Calculated properties

Q: What does r²SCAN give for W_Si at the C-core 30° Shockley partial in the basal plane of SiC (silicon carbide) in No. 186 (4H polytype, Burgers vector 1/3⟨1-100⟩, line along ⟨11-20⟩, glide plane (0001), core structure: glide set, with its core atoms paired along the line, one defect per 12.3 Å of line) (remark: this method missed its lab check in Si)?
A: The defect–dislocation binding energy at E_F = E_V + 0.44 eV, positive for attraction is 1.15 eV and the defect–dislocation binding energy at E_F = E_V + 1.85 eV, positive for attraction is 1.97 eV.